{"compound": "ZrPd2Si2", "space_group": "I4/mmm", "system": "neutral N interstitial, 25-atom cell", "method": "r²SCAN", "largest atomic shift in the host crystal [Å]": 0.199}
{"compound": "KGeCl₃", "space_group": "No. 2", "system": "neutral Ge self-interstitial, 30-atom cell", "method": "HSE", "largest atomic shift in the host crystal [Å]": 1.127}
{"compound": "La₄Pt₃Ni", "space_group": "No. 25", "system": "neutral Ni self-interstitial, 32-atom cell", "method": "r²SCAN", "largest atomic shift in the host crystal [Å]": 0.307}
{"compound": "TiMo₃S₆Te₂", "space_group": "No. 1", "system": "neutral Te self-interstitial, 24-atom cell", "method": "r2SCAN+D3(BJ)", "remark": "doubtful: the cells may differ in a second way, such as a distortion that only some of them made, so their differences needn't come from the stated change", "largest atomic shift in the host crystal [Å]": 1.133}
{"compound": "Ga3AlAs4", "space_group": "P21", "system": "neutral Ga interstitial, 64-atom cell", "method": "r²SCAN", "largest atomic shift in the host crystal [Å]": 1.344}
{"compound": "rock-salt NpS", "system": "neutral S self-interstitial, 32-atom cell", "method": "GGA-PBEsol", "largest atomic shift in the host crystal [Å]": 0.261}
{"compound": "Sc2ZrO", "space_group": "Cmmm", "system": "neutral Xe interstitial, 36-atom cell", "method": "r²SCAN", "largest atomic shift in the host crystal [Å]": 2.431}
{"compound": "RhIn₅", "space_group": "No. 51", "system": "neutral interstitial N, 24-atom cell", "method": "r²SCAN", "largest atomic shift in the host crystal [Å]": 0.374}
{"compound": "Tl₂InBiBr₆", "space_group": "No. 146", "system": "neutral Br self-interstitial, 30-atom cell", "method": "GGA-PBEsol", "largest atomic shift in the host crystal [Å]": 2.863}
{"compound": "Hf₄IrZn₃", "space_group": "No. 47", "system": "neutral interstitial N, 32-atom cell", "method": "r²SCAN", "largest atomic shift in the host crystal [Å]": 0.303}
{"compound": "Au₂AgTe₄", "space_group": "No. 15", "system": "neutral interstitial N, 28-atom cell", "method": "r²SCAN", "largest atomic shift in the host crystal [Å]": 0.531}
{"compound": "YGa5Al", "space_group": "P4/mmm", "system": "neutral Ga interstitial, 28-atom cell", "method": "r²SCAN", "largest atomic shift in the host crystal [Å]": 0.800}
{"compound": "TaSn₂", "space_group": "No. 151", "system": "neutral interstitial O, 27-atom cell", "method": "r²SCAN", "largest atomic shift in the host crystal [Å]": 0.220}
{"compound": "GaAlN₂", "space_group": "No. 129", "system": "neutral interstitial H, 32-atom cell", "method": "r²SCAN", "largest atomic shift in the host crystal [Å]": 0.272}
{"compound": "O₂I", "space_group": "No. 14", "system": "neutral O self-interstitial, 24-atom cell", "method": "r2SCAN+D3(BJ)", "largest atomic shift in the host crystal [Å]": 0.379}
{"compound": "LaRu", "space_group": "No. 194", "system": "neutral interstitial C, 32-atom cell", "method": "r²SCAN", "largest atomic shift in the host crystal [Å]": 0.180}